Compound & Symmetry & Theory & Result \\
\hline
Zr$_{2}$Ni$_{6}$Cu & C2/m, no. 12 & r2SCAN & average QTAIM charge of Zr 1.61 e; average QTAIM charge of Ni -0.48 e; average QTAIM charge of Cu -0.33 e \\
ScPt$_{6}$Sn & P4/mmm, no. 123 & r2SCAN & lightness in the CIE L*a*b* color space 80; colour parameter a* 2; b* value -6; chroma in the CIE L*a*b* colour space 7 \\